formula & symmetry & case & theory & remark & result & observed \\
\hline
tetrataenite (NiFe) & - & - & r²SCAN & - & DOS within ~0.4 eV of E_F 0.613 states/eV per atom; spin polarization near the Fermi level -58.10 %; largest on-site spin moment 2.956 Bohr magnetons & Fe0.5Ni0.5 (alloy, Fm-3m): ordered moment = 2.6 μB (for Fe, neutron diffraction and magnetometry) \\
IrCu2Al9 & P4/mmm & neutral missing Ir atom (VIr), 48-site supercell & AM05 & - & DOS within ~0.4 eV of E_F 0.354 states/eV per atom & - \\
CdSnAsSb & R3m & Zn substituting for Cd, 1 in 7 & HSE & - & DOS within ~0.4 eV of E_F 0.044 states/eV per atom & - \\
Pd2In3 & P-3m1 & substitutional Ta on the Pd site (TaPd), 1-in-12 replacement & BEEF-vdW & - & DOS within ~0.4 eV of E_F 0.388 states/eV per atom & - \\
Cu3AsSe4 & I-42m & - & HSE & - & DOS within ~0.4 eV of E_F 0.045 states/eV per atom & - \\
ZrNiCuZn & F-43m & - & TM & - & DOS within ~0.4 eV of E_F 0.695 states/eV per atom & - \\
NbNi9Cu2 & P4/mmm & substitutional vanadium on the Nb site, 1-in-4 replacement & GGA-PBEsol & - & DOS within ~0.4 eV of E_F 1.185 states/eV per atom; spin polarization near the Fermi level -34.44 %; total magnetic moment per cell 11.09 Bohr magnetons; largest on-site spin moment 0.560 Bohr magnetons & - \\
Zr2V3W & R-3m & neutral missing Zr atom (Va_Zr), 24-site supercell & GGA-PBEsol & - & DOS within ~0.4 eV of E_F 1.427 states/eV per atom & - \\
Ca5TaN4F2 & Amm2 & neutral missing Ca atom (VCa) (4-fold site), 36-site supercell & r2SCAN+SOC & doubtful: a missing or small moment may come from starting with too little spin, or none & DOS within ~0.4 eV of E_F 0.081 states/eV per atom & - \\
Ba2AuSn3 & Fmmm & substitutional Sb on the Sn site (SbSn) (site 1 of 2), 1-in-12 replacement & HSE & - & DOS within ~0.4 eV of E_F 0.281 states/eV per atom & - \\
La2Rh3AuGa4 & P-4m2 & - & HSE & - & DOS within ~0.4 eV of E_F 0.608 states/eV per atom & - \\
yttrium tetraboride & P4/mbm & substitutional Ca on the Y site (CaY), 1-in-8 replacement & r²SCAN & - & DOS within ~0.4 eV of E_F 0.117 states/eV per atom & - \\
Pd13Cu3 & Amm2 & neutral Pd on the Cu site (PdCu) (next to 2 Cu and 10 Pd), 32-site supercell & SOGGA & - & DOS within ~0.4 eV of E_F 1.533 states/eV per atom & - \\
V3Mo2 & R-3m & neutral V-on-Mo antisite, 35-atom cell & HSE & - & DOS within ~0.4 eV of E_F 0.766 states/eV per atom & - \\
platinum & - & - & HSE & - & DOS within ~0.4 eV of E_F 1.216 states/eV per atom & - \\
Hf5Pt3 & I4/mcm & - & mBEEF & - & DOS within ~0.4 eV of E_F 1.001 states/eV per atom & - \\
Y6SiAs2Se3 & C2/m & - & HSE & - & DOS within ~0.4 eV of E_F 0.247 states/eV per atom & - \\
Ba2Sr3In5Sn & P-6m2 & neutral missing Sr atom (VSr) (5-fold site), 33-site supercell & r²SCAN & - & DOS within ~0.4 eV of E_F 0.458 states/eV per atom & - \\
Sc2Rh3Sn2 & R3m & substitutional Bi on the Sn site (BiSn) (11-fold site), 1-in-8 replacement & HSE & - & DOS within ~0.4 eV of E_F 0.241 states/eV per atom & - \\
Y6LiCu11Sn3Ge9 & P2 & - & r²SCAN & - & DOS within ~0.4 eV of E_F 0.305 states/eV per atom & - \\
PtPd3Se8 & C2/m & - & HSE12 & - & DOS within ~0.4 eV of E_F 0.223 states/eV per atom & - \\
La2AsSb & R-3m & - & OFR2 & - & DOS within ~0.4 eV of E_F 0.155 states/eV per atom & - \\
PdPtSi & P4/nmm & - & r²SCAN & - & DOS within ~0.4 eV of E_F 0.208 states/eV per atom; VRH shear modulus G 59.05 GPa; Young's modulus E in the Hill approximation 160.3 GPa; single-crystal elastic constant C11 247.8 GPa; single-crystal elastic constant C12 159.5 GPa; single-crystal elastic constant C13 130.3 GPa & - \\
In3GaP4 & Pm-3m & - & BEEF-vdW & - & DOS within ~0.4 eV of E_F 0.490 states/eV per atom & - \\
Cd2SnSiAs4 & I-42m & - & HSE & - & DOS within ~0.4 eV of E_F 0.070 states/eV per atom & - \\
Ti2TaSb & P42/mmc & - & optB88-vdW & - & DOS within ~0.4 eV of E_F 1.303 states/eV per atom & - \\
Y2CuO4 & Cmce & - & HSE & - & DOS within ~0.4 eV of E_F 0.104 states/eV per atom & - \\
ScZrN2 & P4/mmm & substitutional Mo on the Sc site (MoSc), 1-in-8 replacement & r2SCAN+SOC & - & DOS within ~0.4 eV of E_F 0.261 states/eV per atom & - \\
FePtPdNi & Amm2 & neutral Pt on the Ni site (PtNi) (site 1 of 2), 32-site supercell & r²SCAN & - & DOS within ~0.4 eV of E_F 0.636 states/eV per atom; spin polarization near the Fermi level -52.99 %; total magnetic moment per cell 39.57 Bohr magnetons; largest on-site spin moment 3.484 Bohr magnetons & - \\
LaZnAl2Si & I4mm & neutral Si-on-Zn antisite, 25-atom cell & BEEF-vdW & - & DOS within ~0.4 eV of E_F 0.444 states/eV per atom & - \\
Pt2Te3 & R-3m & - & optB88-vdW & - & DOS within ~0.4 eV of E_F 0.320 states/eV per atom & - \\
SrRuGe3 & P63/mmc & (11-20) facet, d_slab = 6.1 Å & GGA-PBEsol & - & DOS within ~0.4 eV of E_F 0.447 states/eV per atom & - \\